Relaxed structures from a DFT study of these cases:
- an O vacancy with added 2 H near the interface of amorphous SiO2 on β-Ga2O3(-201)
- an O vacancy near the interface of amorphous SiO2 on β-Ga2O3(-201)

They can include metastable forms and reference structures, such as a clean host or a free molecule. Learned potentials proposed many of the starting structures, and made any amorphous part.

A periodic cell (Ga60H2O155Si33, charge +2), relaxed in HSE06:
250
Lattice="10.5862 0 0 0.3246 10.5813 0 0 0 27.0751" pbc="T T T"
Ga 4.103 6.839 0.297
Ga 7.993 0.608 0.355
Ga 10.254 2.917 0.641
Ga 1.749 4.783 0.687
O 9.768 1.139 0.85
O 3.498 5.186 0.864
O 5.813 7.188 0.928
O 8.046 9.418 0.909
O 1.412 3.054 1.133
O 8.973 6.557 1.062
O 2.064 0.343 1.223
Ga 6.377 8.852 1.305
O 10.762 8.902 1.277
O 6.944 1.646 1.418
O 3.042 8.008 1.394
O 4.109 2.399 1.492
O 6.284 4.496 1.487
O 5.14 10.12 1.544
O 9.072 3.871 1.61
O 0.839 5.982 1.725
Ga 4.544 4.108 2.216
Ga 0.14 0.103 2.268
Ga 5.314 1.23 2.323
Ga 7.431 3.245 2.291
Ga 6.568 6.126 2.349
Ga 9.029 8.482 2.277
Ga 2.465 2.113 2.401
Ga 1.482 7.568 2.416
Ga 3.516 9.625 2.402
Ga 9.684 5.485 2.536
O 7.188 8.031 2.988
O 0.774 1.542 3.319
O 1.701 9.329 3.335
O 9.518 10.077 3.27
O 2.967 3.696 3.412
O 5.069 5.7 3.415
O 10.026 7.309 3.431
O 3.467 0.759 3.46
O 5.774 2.886 3.462
O 7.949 5.36 3.468
O 6.339 0.139 3.671
O 8.502 2.308 3.687
O 4.507 8.575 3.711
O 10.69 4.418 3.774
O 2.297 6.577 3.823
Ga 8.02 0.623 4.156
Ga 10.21 2.707 4.171
Ga 1.828 4.849 4.209
Ga 6.176 9.072 4.245
Ga 4.029 6.9 4.259
Ga 1.546 9.424 5.21
Ga 3.414 0.939 5.284
Ga 5.593 3.082 5.256
Ga 7.776 5.228 5.291
Ga 9.945 7.321 5.281
O 5.074 1.426 5.912
O 7.265 3.572 5.9
O 9.447 5.673 5.936
O 1.019 7.796 5.901
O 3.199 9.863 5.886
O 0.049 0.028 6.016
O 8.748 8.499 6.043
O 7.879 0.714 6.057
O 2.271 2.131 6.112
O 10.086 2.817 6.068
O 4.452 4.259 6.097
O 1.682 4.931 6.097
O 6.598 6.408 6.074
O 3.857 7.044 6.124
O 6.022 9.167 6.09
Ga 0.675 1.566 7.031
Ga 9.399 10.04 7.021
Ga 6.103 0.36 7.105
Ga 8.294 2.46 7.057
Ga 2.891 3.692 7.074
Ga 10.511 4.551 7.086
Ga 5.06 5.791 7.091
Ga 2.088 6.68 7.081
Ga 7.211 7.925 7.096
Ga 4.24 8.802 7.102
O 9.472 1.22 8.08
O 1.103 3.331 8.141
O 3.28 5.427 8.12
O 0.55 6.079 8.148
O 5.451 7.573 8.119
O 7.612 9.68 8.091
O 4.851 10.36 8.142
O 6.774 1.873 8.198
O 8.957 3.941 8.185
O 2.704 8.207 8.156
O 1.633 0.507 8.32
O 10.401 8.977 8.316
O 3.901 2.663 8.393
O 6.08 4.747 8.373
O 8.233 6.843 8.367
Ga 3.321 0.99 8.816
Ga 9.95 7.277 8.816
Ga 7.782 5.144 8.891
Ga 1.516 9.398 8.854
Ga 5.596 3.07 8.954
Ga 9.298 1.358 9.898
Ga 7.474 9.802 9.928
Ga 0.942 3.461 9.981
Ga 3.144 5.509 9.951
Ga 5.298 7.671 9.95
O 9.165 10.262 10.45
O 0.357 1.825 10.549
O 4.801 6.007 10.52
O 6.984 8.123 10.492
O 2.623 3.876 10.622
O 3.06 1.079 10.684
O 9.862 7.327 10.701
O 1.408 9.463 10.747
O 5.586 3.237 10.84
O 7.669 5.189 10.795
O 2.054 6.754 10.779
O 4.247 8.906 10.831
O 6.036 0.347 10.855
O 10.369 4.583 10.931
O 8.295 2.27 11.29
Ga 4.322 0.021 11.595
Ga 8.029 7.014 11.588
Ga 10.245 9.165 11.607
Ga 0.514 6.162 11.698
Ga 2.699 8.28 11.746
Ga 1.405 0.774 11.765
Ga 5.744 4.928 11.79
Ga 6.428 1.889 12.013
Ga 3.524 2.884 12.047
Ga 8.794 4.113 11.965
O 8.681 8.621 12.498
O 10.401 0.173 12.636
O 6.405 6.463 12.636
O 4.705 1.534 12.705
O 2.983 10.062 12.734
O 0.767 7.875 12.836
O 1.923 2.289 12.893
O 4.206 4.46 12.865
O 9.004 5.927 12.941
Ga 9.106 1.381 12.952
O 1.458 5.152 13.01
O 3.699 7.342 13.074
O 6.948 3.627 13.181
O 9.696 3.078 13.327
H 5.831 9.272 13.33
O 7.454 0.682 13.356
Ga 7.523 9.455 13.582
Ga 0.846 3.54 13.73
Ga 3.102 5.724 13.668
H 2.948 10.113 13.695
Ga 5.485 7.55 13.79
Si 8.452 6.526 14.418
O 7.397 7.8 14.544
Si 0.588 7.881 14.474
Si 6.984 3.824 14.843
O 0.926 9.384 14.945
O 9.792 7.236 15.02
O 7.812 5.212 15.134
O 1.679 6.834 15.052
O 0.755 4.184 15.432
O 4.833 7.253 15.427
O 7.658 2.503 15.501
O 5.502 3.957 15.511
O 9.273 0.374 15.613
O 3.154 5.149 15.661
Si 1.511 5.476 15.974
Si 0.497 10.431 16.12
O 1.172 1.121 16.295
Si 8.114 1.243 16.408
O 3.227 2.786 16.416
Si 4.186 4.078 16.433
Si 4.869 8.027 16.811
O 3.921 9.367 16.841
O 6.87 0.32 16.882
O 6.398 8.472 17.148
Si 2.128 1.996 17.314
O 0.931 5.937 17.368
O 0.512 9.522 17.43
O 8.912 1.72 17.706
O 4.483 4.566 17.941
O 4.254 7.126 18.011
Si 6.766 9.78 18.021
O 3.056 1.054 18.204
O 8.089 4.127 18.186
O 1.297 2.935 18.329
Si 3.819 10.107 18.304
O 9.141 6.405 18.71
Si 4.876 5.891 18.84
O 6.474 6.108 18.806
Si 10.757 6.26 18.774
O 5.371 10.109 18.827
Si 8.446 2.716 18.879
Si 0.994 9.195 18.949
O 8.007 9.521 19.023
Si 7.898 5.444 19.116
O 2.582 9.447 19.129
O 0.76 7.647 19.293
O 7.082 2.168 19.559
Si 0.627 3.432 19.739
O 0.555 5.043 19.734
O 10.551 10.092 19.823
O 9.721 2.82 19.854
O 4.304 5.88 20.341
Si 9.01 9.788 20.283
O 7.892 4.951 20.647
O 8.108 0.441 21.119
Si 6.942 1.541 21.063
O 1.419 3.043 21.058
O 5.491 0.871 21.28
O 9.119 8.545 21.307
O 3.322 10.276 21.731
Si 7.295 4.34 22.034
Si 4.391 5.58 21.956
O 7.324 2.724 22.084
Si 4.143 0.808 22.175
O 3.549 2.288 22.185
O 5.735 4.717 22.171
Si 2.345 3.327 22.35
O 3.03 4.787 22.345
O 0.894 8.789 22.537
Si 9.838 8.645 22.767
Si 2.171 9.776 22.825
O 4.513 6.872 22.925
O 8.266 4.913 23.176
O 1.196 0.584 23.297
O 9.286 9.988 23.501
O 9.332 7.332 23.567
O 4.567 0.498 23.7
O 1.467 3.093 23.715
O 3.063 9.191 24.032
Si 8.268 6.223 24.123
O 6.737 6.655 24.234
Si 0.919 1.72 24.384
Si 5.223 7.176 24.383
O 9.927 1.599 24.728
O 5.516 8.753 24.685
Si 4.402 9.89 24.655
Si 8.996 0.246 24.878
O 7.677 0.734 25.643
O 8.703 5.815 25.609
O 4.295 6.649 25.582
O 1.657 1.43 25.814
O 9.915 9.718 25.927
O 4.072 10.477 26.131
O 0.226 7.24 26.323
O 1.795 9.379 26.341
Si 2.249 0.176 26.662
O 10.693 4.651 26.728
Si 0.361 8.792 26.696
Si 9.772 6.057 26.764

A periodic cell (Ga60H2O155Si33, charge +1, net moment 1 μB), relaxed in HSE06:
250
Lattice="10.5862 0 0 0.3246 10.5813 0 0 0 27.0751" pbc="T T T"
Ga 4.102 6.849 0.302
Ga 7.991 0.616 0.362
Ga 10.253 2.923 0.652
Ga 1.748 4.789 0.695
O 9.768 1.144 0.847
O 3.499 5.191 0.857
O 5.814 7.198 0.925
O 8.042 9.425 0.908
O 1.415 3.055 1.124
O 8.968 6.565 1.062
O 2.063 0.343 1.22
Ga 6.374 8.862 1.323
O 10.76 8.907 1.276
O 6.936 1.659 1.409
O 3.039 8.018 1.39
O 4.106 2.405 1.49
O 6.281 4.503 1.482
O 5.134 10.13 1.541
O 9.063 3.886 1.599
O 0.831 5.999 1.709
Ga 4.544 4.114 2.22
Ga 0.141 0.106 2.272
Ga 5.311 1.237 2.33
Ga 7.428 3.254 2.293
Ga 6.566 6.132 2.347
Ga 9.027 8.488 2.28
Ga 2.464 2.12 2.405
Ga 1.482 7.573 2.422
Ga 3.517 9.631 2.412
Ga 9.68 5.495 2.542
O 7.189 8.036 2.987
O 0.773 1.551 3.31
O 1.701 9.335 3.333
O 9.516 10.084 3.263
O 2.963 3.707 3.405
O 5.066 5.707 3.407
O 10.026 7.316 3.429
O 3.466 0.766 3.46
O 5.77 2.893 3.459
O 7.944 5.364 3.463
O 6.347 0.135 3.654
O 8.509 2.307 3.666
O 10.699 4.416 3.75
O 4.519 8.572 3.699
O 2.305 6.574 3.809
Ga 8.021 0.629 4.161
Ga 10.21 2.714 4.176
Ga 1.829 4.853 4.223
Ga 4.032 6.903 4.271
Ga 6.18 9.077 4.257
Ga 1.542 9.433 5.216
Ga 3.411 0.946 5.292
Ga 5.585 3.094 5.26
Ga 7.766 5.247 5.294
Ga 9.938 7.336 5.287
O 5.079 1.429 5.892
O 7.266 3.579 5.871
O 9.448 5.676 5.908
O 1.02 7.798 5.881
O 3.204 9.861 5.867
O 0.042 0.041 6.001
O 7.878 0.726 6.046
O 8.736 8.517 6.026
O 2.264 2.145 6.096
O 10.085 2.829 6.058
O 4.44 4.273 6.088
O 1.673 4.943 6.096
O 6.586 6.428 6.061
O 3.851 7.053 6.125
O 6.02 9.177 6.091
Ga 0.672 1.575 7.032
Ga 8.287 2.478 7.05
Ga 9.392 10.051 7.025
Ga 6.099 0.372 7.114
Ga 2.884 3.7 7.084
Ga 10.499 4.571 7.094
Ga 5.053 5.804 7.101
Ga 2.075 6.694 7.093
Ga 7.205 7.94 7.108
Ga 4.231 8.811 7.114
O 9.478 1.233 8.055
O 1.099 3.343 8.132
O 3.267 5.434 8.116
O 0.528 6.106 8.138
O 5.447 7.58 8.121
O 2.687 8.224 8.145
O 7.615 9.699 8.091
O 4.84 10.373 8.115
O 6.769 1.894 8.168
O 8.944 3.963 8.161
O 1.639 0.507 8.304
O 6.084 4.744 8.348
O 8.239 6.848 8.336
O 10.4 8.984 8.302
O 3.904 2.66 8.379
Ga 3.323 0.99 8.838
Ga 7.775 5.164 8.903
Ga 9.935 7.299 8.852
Ga 1.505 9.41 8.877
Ga 5.595 3.077 8.963
Ga 9.311 1.384 9.871
Ga 7.47 9.835 9.949
Ga 0.954 3.47 9.982
Ga 3.135 5.52 9.955
Ga 5.312 7.67 9.97
O 9.17 10.291 10.443
O 0.38 1.825 10.526
O 4.801 5.996 10.486
O 7.003 8.142 10.463
O 2.637 3.874 10.609
O 3.06 1.065 10.688
O 2.033 6.77 10.749
O 9.838 7.369 10.726
O 5.981 0.405 10.753
O 5.579 3.248 10.834
O 7.663 5.225 10.78
O 4.233 8.914 10.795
O 1.388 9.467 10.758
O 10.385 4.626 10.879
O 8.325 2.363 11.169
Ga 4.339 0.003 11.616
Ga 0.502 6.192 11.696
Ga 7.983 7.091 11.682
Ga 2.698 8.286 11.735
Ga 10.198 9.191 11.66
Ga 1.413 0.771 11.764
Ga 5.744 4.933 11.796
Ga 8.806 4.156 11.901
Ga 6.425 1.887 11.998
Ga 3.53 2.882 12.047
O 10.41 0.206 12.641
O 6.354 6.499 12.573
O 8.644 8.676 12.578
O 4.694 1.535 12.697
O 2.98 10.061 12.729
Ga 9.109 1.441 12.836
O 0.75 7.868 12.847
O 1.921 2.3 12.882
O 4.199 4.461 12.863
O 8.998 5.908 12.931
O 1.46 5.169 12.995
O 3.681 7.346 13.04
O 7.468 0.79 13.166
O 6.923 3.64 13.163
O 9.703 3.122 13.267
H 5.791 9.235 13.337
Ga 0.845 3.558 13.702
Ga 3.114 5.745 13.654
H 2.968 10.093 13.691
Ga 5.515 7.652 13.763
Ga 7.71 9.526 13.963
Si 8.472 6.417 14.453
Si 0.585 7.843 14.482
O 7.375 7.588 14.574
Si 6.994 3.758 14.823
O 9.816 7.154 15.039
O 0.917 9.346 14.96
O 1.704 6.816 15.057
O 7.921 5.059 15.16
O 0.772 4.165 15.422
O 4.786 7.284 15.387
O 7.623 2.41 15.474
O 5.521 3.932 15.518
O 9.286 0.333 15.675
O 3.17 5.121 15.677
Si 1.531 5.453 15.969
Si 0.512 10.394 16.139
O 1.198 1.076 16.32
Si 8.102 1.196 16.422
O 3.252 2.754 16.445
Si 4.206 4.053 16.434
Si 4.848 8.02 16.783
O 3.902 9.363 16.87
O 6.856 0.326 16.98
O 6.375 8.46 17.151
Si 2.146 1.964 17.329
O 0.947 5.91 17.369
O 0.539 9.479 17.449
O 8.907 1.727 17.702
O 4.511 4.542 17.947
O 4.249 7.101 17.987
Si 6.748 9.743 18.052
O 8.078 4.124 18.197
O 3.056 1.032 18.253
O 1.3 2.907 18.335
Si 3.814 10.079 18.338
O 9.152 6.391 18.71
Si 4.882 5.883 18.825
O 6.48 6.117 18.822
Si 10.768 6.234 18.768
Si 8.439 2.709 18.876
O 5.359 10.06 18.878
Si 1 9.16 18.968
Si 7.901 5.444 19.118
O 7.988 9.461 19.056
O 2.583 9.418 19.174
O 0.771 7.612 19.315
O 7.08 2.166 19.572
Si 0.623 3.408 19.735
O 0.556 5.018 19.735
O 10.544 10.055 19.834
O 9.714 2.808 19.856
O 4.31 5.875 20.332
Si 9.003 9.759 20.292
O 7.901 4.955 20.655
O 8.112 0.427 21.119
Si 6.953 1.534 21.07
O 1.411 3.024 21.062
O 5.504 0.863 21.301
O 9.112 8.527 21.332
O 3.329 10.27 21.739
Si 4.396 5.572 21.942
Si 7.302 4.335 22.034
O 7.337 2.718 22.091
Si 4.148 0.805 22.18
O 3.554 2.285 22.177
O 5.739 4.706 22.168
Si 2.346 3.321 22.341
O 3.033 4.78 22.333
O 0.894 8.783 22.548
Si 9.838 8.639 22.783
Si 2.172 9.772 22.827
O 4.515 6.859 22.92
O 8.266 4.909 23.183
O 1.197 0.581 23.293
O 9.289 9.988 23.51
O 9.334 7.329 23.589
O 4.554 0.508 23.712
O 1.477 3.089 23.714
O 3.063 9.185 24.034
Si 8.268 6.216 24.134
O 6.735 6.647 24.239
Si 0.929 1.716 24.384
Si 5.222 7.173 24.378
O 9.937 1.599 24.73
O 5.522 8.753 24.658
Si 4.402 9.885 24.656
Si 9 0.251 24.885
O 7.682 0.745 25.645
O 8.699 5.805 25.619
O 4.293 6.665 25.583
O 1.675 1.422 25.807
O 9.913 9.723 25.932
O 4.076 10.457 26.136
O 10.803 7.244 26.316
O 1.791 9.378 26.336
Si 2.253 0.168 26.665
O 10.696 4.655 26.727
Si 0.358 8.793 26.699
Si 9.772 6.058 26.772
